Calculated properties

According to PBEsol, CsRbBF<sub>5</sub> [P3m1, trigonal] has a magnetization M of 0.00 Bohr magnetons per atom.
According to r2SCAN+rVV10, averaged at 300 K, ZnSr<sub>2</sub>O<sub>2</sub>Cl<sub>2</sub> [I4/mmm, tetragonal] has an average effective mass of holes of 0.73 m₀.